First-principles data

With r²SCAN ΔSCF on r²SCAN+rVV10 geometries, we obtain for a surface Mo atom (bonded to 10 Mo, and to Cl and Al of the adsorbate; 0.1 Å above the adsorbate-free surface's top heavy atom) beside intact adsorbed AlCl3 on bare Mo(110) (coverage 0.89 per nm²) (remark: its lab check passed, but had no case like this; at best metastable, as a reacted form is lower) a Mo 3d5/2 binding energy (referenced to the Fermi level, calibrated to one measured line) of 227.89 eV, an EB(Mo 3d5/2) − EB(substrate Mo 3d5/2) of 0.00 eV, a Mo 3d5/2 core-level shift excluding final-state screening, relative to the same line of the substrate of 0.14 eV and a final-state contribution to the Mo 3d5/2 core-level shift relative to the substrate peak of -0.14 eV.

With r²SCAN+rVV10//rev-vdW-DF2, we obtain for an adlayer of MeCp on Sc/Si-terminated ScSi(010) (axes c < a < b) (1.6 nm² of surface per periodic cell) (remark: not checked against measurements) a mean formation energy per adsorbate at 0.6 per nm², against CH4(g) and H2(g) of 5.02 eV, a mean formation energy per adsorbate at 1.3 per nm², against CH4(g) and H2(g) of 5.00 eV, a mean formation energy per adsorbate at 1.9 per nm², against CH4(g) and H2(g) of 5.05 eV, a mean formation energy per adsorbate at 2.5 per nm², against CH4(g) and H2(g) of 5.13 eV, a mean formation energy per adsorbate at 3.1 per nm², against CH4(g) and H2(g) of 5.46 eV and a mean formation energy per adsorbate at 4.4 per nm², against CH4(g) and H2(g) of 6.03 eV.

With PBEsol (partly with r²SCAN force constants) + T-matrix and Boltzmann transport, we obtain for an antimony substitutional on aluminum (Sb_Al) in zinc-blende AlP [#216] (net charge +2 per defect, number density 1 x 10^20/cm^3, scattering by free charge carriers excluded) (remark: the same calculation in r2SCAN missed its lab check on dopants that give free carriers) a lattice thermal conductivity at 300 K with defect scattering from the mass difference only of 39.1 W/(m K).

Calculations on Re on Si's site in beta-Si3N4 [P63/m] (net spin 2 μB at charge -5 and 1 μB at charge -6) with r²SCAN (remark: an unsure charge correction; such values missed their lab check) yield an energy released on relaxing charge state -5 from the equilibrium geometry of charge state -6 to its own of 0.71 eV, a Huang–Rhys factor S for relaxation in charge state -5 from the geometry of charge state -6 of 13, an effective mode energy in charge state -5, one-dimensional -5/-6 configuration coordinate of 45 meV, an energy released on relaxing charge state -6 from the equilibrium geometry of charge state -5 to its own of 0.77 eV, a Huang–Rhys factor S for relaxation in charge state -6 from the geometry of charge state -5 of 14 and an effective mode energy in charge state -6, one-dimensional -5/-6 configuration coordinate of 46 meV.

Calculations on the reaction O-[C5H13O2Si]* + Hf(NMe2)4 → O-Hf(NMe2)3* + [C5H13O2Si]NMe2 (Hf(NMe2)4 = tetrakis(dimethylamido)hafnium) at a full inhibitor layer of trimethoxy(propyl)silane (bound by Si(nPr)(OMe)3 + H* → SiC5H13O2* + CH4O; 2.0 per nm²) on amorphous WO3 with an OH density of 4.1 nm⁻², as a model of native W oxide (A = 1.46 nm², P = 10 Pa) with transition-state theory on optB88-vdW//r²SCAN+rVV10 (remark: not checked against measurements; from a constrained structure, not a true saddle; its electronic state is in doubt; one patch of a glass that a learned potential made; with estimated vibrations) yield a log10 k_fwd (k_fwd in s⁻¹, adsorbed reactant) at 250 °C of -8.4.

With rev-vdW-DF2, we obtain for the reaction SiCl3I* → SiCl3* + I* on Ni/Si-terminated NiSi(111) (remark: not checked against measurements) an energy of reaction with all species adsorbed separately of -1.64 eV.

With transition-state theory with Eckart tunneling on PW6B95-D3(BJ)//ωB97X-D3(BJ), we obtain for the gas-phase ligand exchange MoF6 + Si2H6 → MoHF5 + SiH3SiH2F (remark: not checked against measurements) a log10 k at 100 °C (high-pressure limit, k in cm³ molecule⁻¹ s⁻¹) of -25.4, a log10 k at 200 °C (high-pressure limit, k in cm³ molecule⁻¹ s⁻¹) of -23.0, a log10 k at 300 °C (high-pressure limit, k in cm³ molecule⁻¹ s⁻¹) of -21.4 and a log10 k at 400 °C (high-pressure limit, k in cm³ molecule⁻¹ s⁻¹) of -20.2.

With harmonic transition-state theory on rev-vdW-DF2, we obtain for CO2* → CO* + O* on the Al-terminated Al3Ta(110) surface (remark: this method missed its lab check on barriers; the saddle has no imaginary mode on a rigid slab) a log10 of the forward rate coefficient in s⁻¹ at 200 °C of 11.4, a log10 of the forward rate coefficient in s⁻¹ at 300 °C of 11.6, a log10 of the forward rate coefficient in s⁻¹ at 400 °C of 11.8 and a log10 of the probability of reaction per surface impingement from the gas at 300 °C of 0.0.

With GGA-PBEsol, we obtain for the InP(110)-supported Ag_5 cluster (bare support) (lowest-energy isomer identified, without surface reaction) (remark: the same calculation in r2SCAN+rVV10 missed its lab check; may include a change of the surface itself; rests on an intact structure that is metastable against reacting with the surface; the flat form isn't level) a binding energy per atom relative to isolated adatoms (positive = bound) of 0.46 eV, an energy per atom above the bulk-metal reference of 0.68 eV, a per-atom atomization energy of the supported cluster, to free atoms and the bare surface of 2.41 eV and a splitting energy into 3-atom + 2-atom adsorbed clusters of 0.01 eV.

With r²SCAN+rVV10, we obtain for rock salt GaN with Ca on 12.5% of the cation sites and Zr on 12.5% of the cation sites (stress-free, one quasi-random Ga36Ca6Zr6N48 cell) a Bader charge of Ga (average) of 1.64 e, a Bader charge of Zr (average) of 2.36 e, a Bader charge of Ca (average) of 1.47 e and a Bader charge of N (average) of -1.71 e.

Calculations on an unsupported (111) nanosheet comprising 5 cationic layers of c-ZrO2 (Fm-3m) (surface loading of 2 H2O for every 45 Å² of each face) with r²SCAN+rVV10 (remark: not checked against measurements; the film left that phase as it relaxed, and what it became depends on the search; sensitive to the arrangement of H) yield an avg. O bond length (O CN = 3, higher-E_vac side) of 2.14 angstrom, an average partial charge (Bader) of O with cation coordination number 3 at the higher-vacuum-level termination of -1.33 e, an avg. O bond length (O CN = 4, higher-E_vac side) of 2.26 angstrom, an average partial charge (Bader) of O with cation coordination number 4 at the higher-vacuum-level termination of -1.35 e, an average bond length of OH bonded to 1 cation on the surface with the higher vacuum level of 2.01 angstrom and an average OH Bader charge on the termination with the higher vacuum level (species bound to 1 cation) of -0.65 e.

Calculations on the ligand transfer F* + BCl3 → Cl* + BFCl2, which hands Cl to a top Al atom (originally bonded to 6 F) on six-coordinate site of α-AlF3(01-12) (simulation cell with a 1.92 nm² cross-section parallel to the surface) with transition-state theory on RPBE//r²SCAN+rVV10 (remark: r2SCAN+rVV10 missed its lab check on barriers; a lower path may exist) yield a base-10 logarithm of the forward rate per unoccupied site in s⁻¹, from the gas at 1 Torr, 150 °C of -11.9, a base-10 logarithm of the forward rate per unoccupied site in s⁻¹, from the gas at 1 Torr, 250 °C of -9.6 and a base-10 logarithm of the forward rate per unoccupied site in s⁻¹, from the gas at 1 Torr, 350 °C of -8.0.

With PBEsol ΔSCF on r²SCAN+rVV10 geometries, we obtain for a surface Al atom (bonded to 6 Ru and 2 Al, and to O of the adsorbate; 0.1 Å above the adsorbate-free surface's top heavy atom) beside intact adsorbed acetylacetone (enol) on clean RuAl(110) (adsorbed at an areal density of 1.00/nm²) (remark: its lab check passed, but had no case like this; its calibration, in a metal, may not carry over) an Al 2p3/2 binding energy (referenced to the Fermi level, calibrated to one measured line) of 72.38 eV.

Calculations on an In atom (bonded to 5 O at 2.04 to 2.24 Å) in amorphous In-Ga-Zn oxide (In:Ga:Zn = 4:1:1) (defect-free, quenched sample 3) with LAK on r²SCAN geometries (remark: such values missed their lab check, which had only other elements; a learned potential made the glass) yield a ¹¹⁵In nuclear quadrupole coupling constant (C_Q) of 222 MHz.

With HSE, we obtain for Si on Ti's site in tetragonal BaTiO3 [P4mm] (remark: the perfect host is probably unstable at 0 K; the carriers may be the host's own; a charge may not be stable; the host's gap is unsure) a transition level ε(2+/0) measured from the VBM of 0.74 eV and a transition level ε(2+/0) measured down from the CBM of 2.62 eV.

With transition-state theory on r²SCAN+rVV10, we obtain for the ligand transfer F* + GaCl3 → Cl* + GaFCl2, which hands Cl to a top Ga atom (originally bonded to 3 F and 2 O) on fluorinated β-Ga2O3 (010) surface with an F coverage of 11.6 nm⁻² (simulation cell with a 1.37 nm² cross-section parallel to the surface) (remark: this method missed its lab check on barriers; a higher saddle may lie on the way; a lower path may exist; the products lie above the transition state; the surface is metastable, as it has a lower form) a common logarithm of the elementary-step rate constant in s⁻¹ at 150 °C, referenced to the adsorbed state of 4.0, a common logarithm of the elementary-step rate constant in s⁻¹ at 250 °C, referenced to the adsorbed state of 5.7 and a common logarithm of the elementary-step rate constant in s⁻¹ at 350 °C, referenced to the adsorbed state of 6.9.

Calculations on surface-bound BH on the (211) facet of rhodium (1.07 nm² of surface per periodic cell) with optB88-vdW//rev-vdW-DF2 (remark: the surface itself rearranges) yield a mean formation energy per adsorbate at 23.4 per nm², against BH3(g) and H2(g) of -1.37 eV.

Calculations on boron in an interstitial position (B_i) in monoclinic HfO2 (spin state with total moment 1 μB for defect charge +2 and 0 μB for defect charge +1, metastable form of the defect at charge +1) with DD-r²SCAN (remark: one charge is never the lowest (negative U); such values missed their lab check) yield a vertical emission energy for radiative electron capture at charge state +2 of 0.87 eV and a vertical optical transition energy for electron ionization at q = +1 of 3.95 eV.

With r²SCAN ΔSCF, we obtain for a Zn atom (neighbours O at 1.91, 1.96, 1.96 and 2.15 Å; nearest metal Zn at 2.87 Å; 2.56 Å from the defect) at interstitial H (charge +1; as a hydroxyl; nearest metals Zn at 2.5 Å, Zn at 2.5 Å, Zn at 2.6 Å, Zn at 2.7 Å and Ga at 3.2 Å) in amorphous oxide with a metal composition of In:Ga:Zn = 1:1:4 (remark: not checked against measurements; a learned potential made the glass; without the cell's charged background, about 0.2 eV higher per unit of positive charge) a Zn 2p core-level shift (CLS) from the mean Zn binding energy in the pristine film of 0.35 eV.

With PBE0-D3(BJ)//ωB97X-D3(BJ), we obtain for the gas-phase ion-pair formation e⁻ + SiH2F2 → SiH2F⁺ + F⁻ + e⁻ (remark: not checked against measurements) a thermodynamic threshold energy at 0 K of 11.52 eV.

With HSE06-D3(BJ)//r²SCAN+rVV10, we obtain for the reaction Sn* + 4 F* + 3 Sn(acac)2(g) → Sn vacancy + SnF(acac)3(g) + 3 SnF(acac)(g) at a top Sn atom (originally bonded to 6 F) on SnF4(001) (1.65 nm² cell) (remark: r2SCAN+rVV10 missed its lab check on which materials etch) an overall reaction energy per atom removed of 3.17 eV.

With binary-encounter-Bethe (BEB) theory on Hartree-Fock orbitals with an ωB97M-V threshold, we obtain for gaseous IrH(PF3)3 (name: hydridotris(trifluorophosphine)iridium) (remark: not checked against measurements; Hartree-Fock's electronic state may differ from DFT's) a total electron-impact ionization cross section at 10 eV of 0.152 Å², a total electron-impact ionization cross section at 12 eV of 0.550 Å², a total electron-impact ionization cross section at 15 eV of 1.79 Å², a total electron-impact ionization cross section at 20 eV of 4.03 Å², a total electron-impact ionization cross section at 30 eV of 9.89 Å² and a total electron-impact ionization cross section at 50 eV of 16.5 Å².

Calculations on I⁻ production by DEA to gas-phase RhI4 with RhI3 as the neutral fragment with r²SCAN-D4//ωB97X-D3(BJ) (remark: not checked against measurements; a ground state's spin is unsure) yield a thermodynamic threshold energy at 0 K of -1.21 eV.

Calculations on the gas-phase dissociation Ta(NtBu)Br → TaBr + NtBu with r²SCAN-D4//ωB97X-D3(BJ) (remark: not checked against measurements; includes a large, rough spin-orbit shift; a ground state's spin is unsure) yield a dissociation energy at 0 K of 6.16 eV.